1. InGaZnO$_{4}$ quenched into the amorphous state at 3 K ps⁻¹, O atom (bonded to 2 In and 2 Ga; to 2 In and 1 Ga without the defect; 2.84 Å from the defect) at interstitial H (charge -1; as a hydroxyl; nearest metals Ga at 2.4 Å, In at 2.5 Å, Zn at 2.6 Å, In at 2.6 Å and Ga at 3.5 Å): LAK on r2SCAN geometries (remark: such values missed their lab check; a learned potential made the glass; metals trap two of the electrons, and in HSE06 such forms are almost never as stable as charge +1; includes a lasting rearrangement of the glass) oxygen-17 quadrupolar coupling C_Q 1.71 MHz